Computed values

HSE06 hybrid DFT gives Ga2AlAs3 (space group I-4m2) (at 1 GPa) a calculated band gap of 1.86 eV.
DFT-LDA predicts that PbRuTeO₆ (space group P312) has a net magnetic moment of 0.22 μB/atom.
r2SCAN meta-GGA predicts that TiMo₂Ru (space group Immm) has an electron-phonon coupling constant λ of 0.432 and an electrons' mean free path at 300 K of 8.968 nm.
DFT (PBEsol) predicts that LuTiN₂ (space group R-3m) (at the lattice parameters of YTiN₂) (remark: without LO-TO splitting) has a highest zone-center phonon frequency of 569 cm-1.
r2SCAN meta-GGA gives CaAl₂Ge₂O₈ (space group P-3) a calculated band gap of 4.50 eV.
HSE06 hybrid DFT gives Rh₂Cu₃ (space group I4/mmm) (pressurized to 16 GPa) a lowest optical phonon at the zone centre (negative if imaginary) of 105.5 cm⁻¹.
PET-OMAD-S (machine-learned potential) predicts that YSc2InN4 (space group I4/mmm) has a bulk modulus of 183 GPa.
SG4 gives CdSiBr₆ (space group R-3) (remark: doubtful) a mean electronic relative permittivity of 5.446 and a long-wavelength refractive index (mean over directions) of 2.334.
HSE06 hybrid DFT predicts that ordered Mg₀.₄Zn₀.₆O (space group R3m) has a calculated band gap of 3.00 eV. In experiments on Mg0.4Zn0.6O (alloy, wurtzite, P63mc), the optical gap is 4.35 eV (film, 298 K, direct-gap plot, excitonic edge, barrier layer, optical transmittance).
HSE06 hybrid DFT gives AuSiAs (space group R3m) (+3% strain along the [11-20] axis, no transverse cell relaxation) a calculated smallest direct gap of 1.944 eV.
PBEsol+SOC predicts that ScAgZn₂ (space group F-43m) has a density of states within about 0.2 eV of the Fermi level of 0.403 states/eV per atom and a mean Fermi velocity of 5.882 10⁵ m/s.
rVV10 predicts that In₄TeSe₂S (space group Pm) has a volume of 31.7 Å³/atom.
GAM predicts that Sn₈SSe₃Te₄ (space group R-3m) (at the lattice parameters of Pb₈SSe₃Te₄) has a calculated band gap of 0.29 eV.
PBEsol on HSE06 bands+SOC gives NaBiSe2 (space group R-3m) an electron mobility at 300 K (mean over directions) of 129.3 cm²/(V s), an electron mobility at 300 K (in the basal plane) of 165.0 cm²/(V s) and an electron mobility at 300 K (along c) of 58.08 cm²/(V s).
r2SCAN meta-GGA gives KNa4Cl5 (space group R-3m) a formation energy of -2.11 eV/atom.
r2SCAN meta-GGA gives BaSrCa2P2O (space group I4mm) (+1% uniaxial strain along [001]) a volume of 24.8 Å³/atom.